Computed values

Within rev-vdW-DF2, the band of the Si-H stretch of SiH bonded to Ge and two Si (one mode per cell) at the reacting site after the step Cl* + H* → HCl(g) (at two bonded surface atoms (Ge-Cl and Ge-H)) on (110)-oriented silicon with hydrogen surface termination outside the reaction site (computational cell 1.3 nm² in area) (remark: the product may have lower forms) is found to have a ⟨d⟩ of the stretching bonds of 1.511 Å.

The band of the symmetric C-H stretch of CH2 bonded to C and N (the higher in wavenumber of 2 such; one mode per cell) at the reacting site after the step O-H* + Hf(NEtMe)4 → O-Hf(NEtMe)3* + HNEtMe on hydroxylated α-cristobalite SiO₂(101) (single silanols, 4.9 OH/nm²) (computational cell 1.6 nm² in area) was studied in r2SCAN+rVV10 (remark: the product may have lower forms), where its ⟨d⟩ of the stretching bonds equals 1.100 Å and its Cartesian force constant of the bonded pair projected onto the bond axis equals 27.8 eV/Å².